Calculated properties

one H2O molecule on free-standing monolayer h-BN with a ten-atom hole (two fused rings) whose 8 rim atoms each carry one H, the relaxed defect's two sides differ, and one is called the upper, in its physisorption well on the upper side / r²SCAN+rVV10 (remark: the molecule can also react with the sheet) / longest O-H bond length in the molecule 0.968 Å / maximum displacement of the membrane atoms 0.69 Å / net spin magnetisation 0.00 μB